First-principles data

| Crystal | Symmetry | Functional | m_surf − m_bulk for the most magnetic element [μ_B] |
|---|---|---|---|
| CuMnS2 | Pna21, orthorhombic | the study of a magnetic slab (r2SCAN) | -0.15 |